| crystal | symmetry | method | average high-frequency dielectric constant | n$_{avg}$ (long-wavelength limit, mean over directions) | linear birefringence (e-ray index minus o-ray index) |
|---|---|---|---|---|---|
| CsKGeCl$_6$ | F$\bar{4}$3m, #216 | PBEsol | 3.018 | 1.737 | 0.000 |